Simulation summary

## GaAl2BAs4 (space group Pmm2)
MACE-MPA-0 (machine-learned potential) results
remark: without LO-TO splitting
top zone-centre optical mode: 417 cm⁻¹